oxygen vacancy near the a-SiO2/β-Ga2O3(-201) interface, 1.7 Å into the β-Ga2O3 from interface 1, total charge 0, reaction: the O vacancy + H2 → 2 H on its cations / HISS (remark: one path at one site in one model; not checked against measurements) / EIS − E(site⁰) − E(H2, gas) 1.28 eV / saddle-point energy relative to the neutral site and H2 at infinite separation 2.21 eV / final-state energy relative to the isolated neutral site and gas-phase H2 -0.11 eV
an O vacancy near the interface of Al2O3 on As-terminated In0.5Ga0.5As(001), 1.8 Å into the amorphous Al2O3 from interface 1, the upper As-terminated (001) face of In0.5Ga0.5As against Al2O3, total charge 0, reaction: the O vacancy + H2 → 2 H on its cations / r²SCAN+rVV10 (remark: one path at one site in one model; not checked against measurements) / EIS − E(site⁰) − E(H2, gas) 0.56 eV / saddle-point energy relative to the neutral site and H2 at infinite separation 0.69 eV / final-state energy relative to the isolated neutral site and gas-phase H2 -1.18 eV
O vacancy defect near the polar-face SiO2/4H-SiC interface, model no. 3, 0.6 Å into the amorphous SiO2 from interface 2, the C face, (000-1), of 4H-SiC against SiO2, total charge 0, reaction: Si-C + H2 → Si-H + H-C / r2SCAN meta-GGA (remark: one path at one site in one model; may include a change elsewhere in the stack; not checked against measurements) / EIS − E(site⁰) − E(H2, gas) 0.07 eV / saddle-point energy relative to the neutral site and H2 at infinite separation 2.82 eV / final-state energy relative to the isolated neutral site and gas-phase H2 0.57 eV